Within B3LYP-D4/C-PCM with no outer waters, aqueous [Mn(OH)(H2O)5]²⁺ (octahedral, quintet) is found to have a Mn–OH distance of 1.784 Å, a shortest Mn–O(aqua) bond length of 2.018 Å and a d_max(Mn–OH2) of 2.151 Å. Within CCSD(T)//PBE0-D3(BJ), the gas-phase reaction BiEt → Bi + Et (remark: not checked against measurements) is found to have a BDE_298 of 149.9 kJ mol⁻¹. Within rev-vdW-DF2, the band of the bend of OH bonded to Si (the 3rd highest in wavenumber of 3 such; 4 modes per cell) at the reacting site before the step O-H* + SiMe3Cl → O-SiMe3* + HCl on amorphous SiO2 with 4.1 OH per nm² (1.5 nm² cell) (remark: such values missed their lab check in r2SCAN+rVV10; one small patch, and a learned potential made the glass) is found to have a mean harmonic wavenumber weighted by IR intensity of 857 cm-1. Within DFT-r2SCAN, Mg_i migration in ferroelectric orthorhombic HfO2 (path: the lowest for long-range travel along one line, charge +2) (remark: it may have changed its form; not checked against measurements) is found to have a hopping barrier for (001) biaxial strain of -2% of 2.232 eV. Within RPBE + a wind-force scattering model, the hop of a host Al atom into an adjacent Al vacancy in Al3Hf (I4/mmm) (initial site Al 2b, final site Al 4d, hop distance 2.96 Å, jump vector [0, -0.5, 0.25] in crystal coordinates, Strukturbericht D0_22) (remark: the same calculation in r2SCAN missed its lab check; the scattering model may not suit this case; its sign is often wrong in transition metals) is found to have an electron-wind coefficient K = Z*_wind ρ for current along the jump (negative for a push along the electron flow) of -280 μΩ-cm. Within DFT-r2SCAN, an O atom (bonded to 1 In and 2 Ga; 3.16 Å from the defect) at interstitial H (charge +1; as a hydroxyl; nearest metals In at 2.4 Å, In at 2.6 Å, In at 2.7 Å, In at 2.7 Å and Ga at 2.9 Å) in amorphous oxide of In and Ga in the atomic ratio 2:1 (remark: not checked against measurements; a learned potential made the glass; without the cell's charged background, about 0.2 eV higher per unit of positive charge; with the core hole its sign may differ) is found to have an initial-state contribution to the O 1s binding energy shift from the average over O atoms in the defect-free film of -0.65 eV and an initial-state oxygen 1s core-electron binding energy minus that of the same atom without the defect of 0.10 eV. iPr-dad adsorbed on Co/Si-terminated CoSi(100) precovered with 15.4 Si per nm² (1.56 nm² cell, iPr-dad: 1,4-diisopropyl-1,4-diazabutadiene) was studied in rev-vdW-DF2 (remark: this method missed its lab check on clean surfaces; the surface itself rearranges; an adsorbed state may be short-lived; the layer is metastable), where its adsorbate binding energy (negative = attractive) equals -2.70 eV and its ΔE_ads relative to the clean surface (positive = weaker adsorption) equals 0.09 eV. the CoH(CO)3⁻ + CO⁺ ion-pair channel of gas-phase CoH(CO)4 under electron impact was studied in PBE0-D3(BJ)//ωB97X-D3(BJ) (remark: not checked against measurements; the double hybrid and the other functionals disagree), where its 0 K thermochemical threshold energy equals 13.76 eV. Within optB88-vdW//rev-vdW-DF2, the elementary step SiClI2* + * → SiClI* + I* on NiSi2(111) with Si termination (remark: not checked against measurements) is found to have a ΔE of reaction with adsorbates at infinite separation of -0.07 eV. interstitial O near the interface of amorphous Al2O3 on amorphous InGa3Zn2O8 (1.2 Å into the amorphous Al2O3 from interface 2, bonded to 1 Ga + 1 O + 1 Zn at charge +2, bonded to 2 Al + 1 Zn at charge -2) was studied in DFT-HSE06 (remark: one site in one model; its depth differs with its charge), where its M_tot (spin) for charge state +2 equals 0.00 Bohr magnetons, its minimum bond length at the O atom (O–O bond), charge state +2 equals 1.379 Å and its net atomic charge on the O atom from IAO population analysis, charge state +2 equals -0.49 e. A freestanding 1.05 nm thick membrane with (110) surface orientation, made of RhAl (Pm-3m) (slab of 5 atomic layers, ordered Cl adlayer (8 atoms/nm²) on the top surface, 300 K, transport along [001]) was studied in RPBE on rescaled r²SCAN geometries (remark: not checked against measurements; the adsorbed atoms are so close that they probably repel and overlap), where its G_ball/W (ΔEF = -0.2 eV) equals 8.77 G₀/nm, its G_ball/W (ΔEF = -0.1 eV) equals 8.18 G₀/nm, its G_ball/W (ΔEF = +0.1 eV) equals 7.57 G₀/nm and its G_ball/W (ΔEF = +0.2 eV) equals 6.74 G₀/nm. a bilayer of WSSe (S-W-Se from the bottom) on MoSSe (S-Mo-Se from the bottom) midway between AbA BcB and AbA CaC stacking (atomic planes listed from the bottom, A/B/C for anions, layers strained to share one in-plane unit cell) was studied in HSE06-D3(BJ) on r²SCAN+rVV10 geometries (remark: not checked against measurements), where its out-of-plane potential difference (top minus bottom, in vacuum) equals 1497.5 mV. the Si + Nb system (two neutral atoms in free space) (lowest electronic state found, interaction energy divided by the bare nuclear Coulomb repulsion) was studied in scalar-relativistic r²SCAN (remark: not checked against measurements), where its screening function at an interatomic distance of 0.5 Å equals 0.0677, its screening function at an interatomic distance of 0.6 Å equals 0.0457, its screening function at an interatomic distance of 0.7 Å equals 0.0327, its screening function at an interatomic distance of 0.8 Å equals 0.0243, its screening function at an interatomic distance of 0.9 Å equals 0.0180 and its screening function at an interatomic distance of 1 Å equals 0.0130. Within HSE06 on r²SCAN geometries, heavily doped InGaZnO4 (R3m) in which 3.1×10²¹ silicon atoms per cm³ replace 25% of the gallium atoms (crystal with separate Ga and Zn layers, neutral dopants in a periodic supercell, undoped r2SCAN lattice parameters, without SOC) (remark: this method missed its lab check) is found to have a c-axis optical effective mass of the undoped host at the same electron density in the rigid-band approximation of 1.05 m_0 and an optical mass tensor component normal to c for undoped host bands rigidly filled to the same electron density of 0.532 m_0. The band of the O-H stretch of OH bonded to Al (3 modes per cell) on a-Al2O3 (7.2 OH/nm²) (1.1 nm² surface cell) was studied in rev-vdW-DF2 (remark: not checked against measurements; one small patch, and a learned potential made the glass), where its IIR per cell (E ⊥ surface) equals 42 km/mol. Within HSE06-D3(BJ)//r²SCAN+rVV10, the reaction GeH4(g) + H* → GeH3* + H2(g) (exchange with a surface group; the molecule's Ge atom gives one of its own H atoms to the leaving group, and takes the surface's) at a surface Si atom on Si0.75Ge0.25(001)-2×1 with H surface coverage, in-plane lattice constant fixed to that of Si (ε = −1.0%) (2.36 nm² supercell) (remark: not checked against measurements; one random arrangement of the alloy) is found to have a reactant adsorption energy (negative if bound) of -0.31 eV. a polar Pca2_1 Hf0.5Zr0.5O2(001) slab between the (110) faces of two tungsten electrodes shorted together (6 cation planes thick, ordered alloy, bcc W strained to fit the film, abrupt single-domain model, polarization counted from cubic fluorite, at the interface that the polarization points away from) was studied in r²SCAN+rVV10 (remark: not checked against measurements), where its d_int (last cation plane of the film to first plane of the electrode) equals 2.81 Å, its corrugation of the electrode plane nearest the film equals 0.22 Å, its electrode Bader charge (half nearest the interface) equals 3.30 e/nm², its average Bader charge per O atom in the film's outermost O layer equals -1.25 e and its maximum height of the film's O atoms above its outermost cation plane equals 1.49 Å. Within rev-vdW-DF2, HfCp2Cl2 adsorbed on bare Ru(0001) (associative (non-dissociative) adsorption at 0.99 nm⁻²) (remark: the same calculation in r2SCAN+rVV10 missed its lab check; at best metastable, as a reacted form is lower in r2SCAN+rVV10) is found to have an electronic adsorption energy ΔE_ads, exothermic negative of -1.75 eV. Within vdW-DF2, the GaF3 adsorption complex on clean Cu(111) (associative (non-dissociative) adsorption at 1.14 nm⁻²) (remark: the same calculation in r2SCAN+rVV10 missed its lab check) is found to have an electronic adsorption energy ΔE_ads, exothermic negative of -1.25 eV. Within PBE0-D3(BJ), the gas-phase reaction RuCpEt(CO)2 → RuEt(CO)2 + Cp (remark: not checked against measurements) is found to have a BDE_298 of 359.1 kJ mol⁻¹ and a ΔS(298 K, 1 bar) for the reaction of 209 J/(mol K). wurtzite AlN co-doped with Zn (16.7% of cation sites) and Ti (16.7% of cation sites) ((0001) thin film under +2% biaxial strain, one quasirandom Al32Zn8Ti8N48 supercell) was studied in DFT (LDA) (remark: the same calculation in r2SCAN+rVV10 missed its lab check), where its electronic dielectric constant in the basal plane equals 5.78 and its εzz^∞ (z ∥ c) equals 6.19. Li2AuBi (F-43m) (structure optimized with r2SCAN) was studied in r²SCAN + Boltzmann transport with a constant mean free path (remark: this method missed its lab check; the lattice has imaginary phonons at 295 K in one or more functionals; the bands' parts of the mean Hall coefficient nearly cancel, so unequal scattering could change even its sign), where its low-field ordinary Hall constant at 295 K (positive if hole-like) equals -7.92 ×10⁻¹⁰ m³/C. Within HSE06 on r²SCAN+rVV10 geometries, a stack of MoS2, WS2 and WS2 (bottom to top) in AbA BcB AbA stacking (atomic planes listed from the bottom, A/B/C for anions, layers strained to share one in-plane unit cell) (remark: not checked against measurements) is found to have a calculated energy gap of 1.4 eV. Within LAK on r²SCAN geometries, an O atom (bonded to 1 In and 2 Ga; to 2 In and 2 Ga without the defect; 2.86 Å from the defect) at an O vacancy holding two H (charge 0; as two H on metals; the missing O was bonded to 2 In and 2 Zn; nearest metals Zn at 2.1 Å, In at 2.2 Å, Zn at 2.6 Å, In at 3.2 Å and Ga at 3.4 Å) in low-density a-InGaZnO4 (ρ = 5.24 g/cm³) (remark: such values missed their lab check; a learned potential made the glass; includes a lasting rearrangement of the glass; the sign means little, as η is near 1) is found to have a ¹⁷O quadrupole coupling constant (C_Q) of -2.56 MHz.